Calculated properties

Li2Pt3 [P4332, No. 212], B(i) by DFT (r2SCAN) → single-atom boron binding energy in the host 0.87 eV, excess volume of the cell with one added B atom over the pristine cell 10.1 Å^3, net cell magnetic moment change ΔM for one added B atom 0.00 Bohr magnetons
Ca4La6IrPd39Al10 [Pmm2, No. 25], B(i) by DFT (r2SCAN) → single-atom boron binding energy in the host 2.09 eV, excess volume of the cell with one added B atom over the pristine cell 4.7 Å^3, net cell magnetic moment change ΔM for one added B atom 0.00 Bohr magnetons
Hf4Rh3Pt9 [Pm-3m, No. 221], B(i) by DFT (r2SCAN) → single-atom boron binding energy in the host 1.89 eV, excess volume of the cell with one added B atom over the pristine cell 7.8 Å^3, net cell magnetic moment change ΔM for one added B atom 0.00 Bohr magnetons
Pt5Ga3 [Cmmm, No. 65], B(i) by DFT (r2SCAN) → single-atom boron binding energy in the host -0.73 eV, excess volume of the cell with one added B atom over the pristine cell 20.7 Å^3, net cell magnetic moment change ΔM for one added B atom 0.00 Bohr magnetons
LaPd6Ag [P4/mmm, No. 123], B(i) by DFT (r2SCAN) → single-atom boron binding energy in the host 1.84 eV, excess volume of the cell with one added B atom over the pristine cell 7.4 Å^3, net cell magnetic moment change ΔM for one added B atom 0.00 Bohr magnetons
Ir2Pt3 [R-3m, No. 166], B(i) by DFT (r2SCAN) → single-atom boron binding energy in the host -0.01 eV, excess volume of the cell with one added B atom over the pristine cell 9.4 Å^3, net cell magnetic moment change ΔM for one added B atom 0.00 Bohr magnetons
MgPt5Si [P4/mmm, No. 123], B(i) by DFT (r2SCAN) → single-atom boron binding energy in the host 0.78 eV, excess volume of the cell with one added B atom over the pristine cell 10.7 Å^3, net cell magnetic moment change ΔM for one added B atom 0.00 Bohr magnetons
L12 Pd3Ag, B(i) by DFT (r2SCAN) → single-atom boron binding energy in the host 1.57 eV, excess volume of the cell with one added B atom over the pristine cell 7.8 Å^3, net cell magnetic moment change ΔM for one added B atom -2.61 Bohr magnetons